First-principles data

crystal; symmetry; functional; result; measured
Si-II; -; DFT-PBEsol; "ρ_calc 3.102 g/cm3; ⟨dNN⟩ 2.489 Å; a 4.804 Å; lattice parameter c 2.605 Å; average distance from the Si site to its 6 nearest neighbors 2.528 Å"; Si (α): density = 2.33 g/cm³ (298 K)
ThCu2Ge2; I4/mmm; DFT-r2SCAN; "ρ_calc 9.550 g/cm3; ⟨dNN⟩ 2.595 Å; a 4.185 Å; lattice parameter c 10.02 Å; average distance from the Cu site to its 4 nearest neighbors 2.441 Å"; a = 4.152, c = 10.14 Å (ThCr2Si2 type)
ordered AlP0.5As0.5; P2_13; DFT-PBE; "ρ_calc 3.269 g/cm3; ⟨dNN⟩ 2.384 Å; a 6.874 Å; average distance from the Al site to its 4 nearest neighbors 2.457 Å"; -
Sb2GaP2As; P3m1; DFT-PBEsol; "ρ_calc 4.564 g/cm3; ⟨dNN⟩ 2.507 Å; a 3.827 Å; lattice parameter c 12.91 Å; average distance from the Sb site to its 4 nearest neighbors 2.843 Å"; -
ordered Sn0.5Ge0.5O; Pmn2_1; rev-vdW-DF2; "ρ_calc 5.110 g/cm3; ⟨dNN⟩ 2.020 Å; a 3.237 Å; cell parameter along the b axis 9.866 Å; lattice parameter c 4.546 Å; average distance from the O site to its 3 nearest neighbors 2.057 Å"; -
Na2CuClBr2; P3m1; PBE+D3(BJ); "ρ_calc 3.860 g/cm3; ⟨dNN⟩ 2.742 Å; a 3.967 Å; lattice parameter c 9.621 Å; average distance from the Na site to the atoms in its nearest-neighbour shell 2.854 Å"; -
wurtzite ZnSe; -; DFT-PBE; "ρ_calc 5.074 g/cm3; ⟨dNN⟩ 2.483 Å; a 4.050 Å; lattice parameter c 6.652 Å; average distance from the Se site to its 4 nearest neighbors 2.485 Å"; density = 5.26 g/cm³ (wurtzite, 300 K), a = 3.98, c = 6.53 Å (wurtzite)
PbFCl; F-43m; DFT (LDA); "ρ_calc 6.644 g/cm3; ⟨dNN⟩ 2.769 Å; a 6.395 Å; average distance from the Pb site to its 8 nearest neighbors 2.769 Å"; PbFCl (matlockite, P4/nmm): density = 7.05 g/cm³
Cs2PbSnI6; P4/mmm; DFT-PBE; "ρ_calc 4.373 g/cm3; ⟨dNN⟩ 3.424 Å; a 6.358 Å; lattice parameter c 12.71 Å; average distance from the I site to its 2 nearest neighbors 3.179 Å"; -
TiTaRu2; P2/m; DFT-PBE; "ρ_calc 11.31 g/cm3; ⟨dNN⟩ 2.659 Å; a 4.481 Å; cell parameter along the b axis 2.975 Å; lattice parameter c 5.185 Å; cell angle beta (conventional cell) 113.7 °"; -
SnC; P6_3mc; DFT-PBE; "ρ_calc 6.606 g/cm3; ⟨dNN⟩ 2.200 Å; a 3.594 Å; lattice parameter c 11.75 Å; average distance from the Sn site to its 4 nearest neighbors 2.202 Å"; -
TiOS; Cmmm; DFT-PBE; "ρ_calc 3.675 g/cm3; ⟨dNN⟩ 2.115 Å; a 6.623 Å; cell parameter along the b axis 8.610 Å; lattice parameter c 3.040 Å; average distance from the Ti site to the atoms in its nearest-neighbour shell 2.124 Å"; -
ReMo3S4Te4; P3m1; rVV10; "ρ_calc 7.005 g/cm3; ⟨dNN⟩ 2.582 Å; a 3.370 Å; lattice parameter c 26.82 Å; average distance from the Re site to its 6 nearest neighbors 2.752 Å"; -
Au5In; Pmm2; DFT-PBEsol; "ρ_calc 17.11 g/cm3; ⟨dNN⟩ 2.853 Å; a 3.074 Å; cell parameter along the b axis 4.680 Å; lattice parameter c 14.84 Å; average distance from the Au site to its 12 nearest neighbors 2.923 Å"; -
ordered Al0.75Ga0.25As; R3m; DFT-PBE; "ρ_calc 3.962 g/cm3; ⟨dNN⟩ 2.482 Å; a 4.057 Å; lattice parameter c 39.72 Å; average distance from the Al site to its 4 nearest neighbors 2.482 Å"; -
ZnPbS2; P4mm; rev-vdW-DF2; "ρ_calc 6.192 g/cm3; ⟨dNN⟩ 2.551 Å; a 4.838 Å; lattice parameter c 3.857 Å; average distance from the Pb site to its 4 nearest neighbors 2.944 Å"; -